DFT results

formula; symmetry; case; functional; remark; ionization potential (IP) [eV]
B2NP(11-20) surface; P3m1; 5.8 Å film; revPBE; -; 5.09
Pb2OFCl(110) surface; Cmme; 5.3 Å film; DFT (PBE); -; 5.48
ordered InSe0.5S0.5; P3m1; sheet, 4 layers; PBE+D4; doubtful; 5.48
GaAlO3(11-20) surface; R-3; 9.8 Å film; HSE06@PBE; -; 8.41
Zr2TiSe6; C2/m; sheet, 2 layers; r2SCAN+D3(BJ); -; 5.73
ZnSiCS; -; (11-20) film, about 8 Å thick (on the ordered crystal's own axes), with Se for the outermost S; DFT (PBEsol); -; 4.76
ZnCoBr4; -; sheet; MS2; -; 6.64
BeZnO2(11-20) surface; P3m1; 7.4 Å film; DFT-LDA; -; 6.39